Calculated properties

At the rev-vdW-DF2 level, COOH adsorbed on Ir(111) precovered with 11.6 F per nm² (1.03 nm² cell) shows a shortest O–Ir bond length between adsorbate and surface of 2.11 Å, a shortest C–Ir bond length between adsorbate and surface of 2.02 Å, a longest oxygen-carbon bond length in the adsorbate of 1.29 Å and an intra-adsorbate O–H bond length of 1.00 Å.